First-principles data

BLYP run on NbNi₂Al (P6₃/mmc), neutral Ni_Nb, 32-atom cell, from the pure elements (remark: doubtful: it includes the strain energy of another functional's geometry) finished: formation energy = 1.1 eV
PET-OMat-S (machine-learned potential) run on Pb3Sn2STe4 (R3m) (remark: without LO-TO splitting) finished: highest zone-center phonon frequency = 183 cm-1